First-principles data

According to r2SCAN+rVV10, the magnesium interstitial in rhombohedral HgCd4S5 in R3m, #160 (remark: with one Hg atom pushed out of its site, with the framework broken) has an Eb of one added Mg atom of 0.77 eV.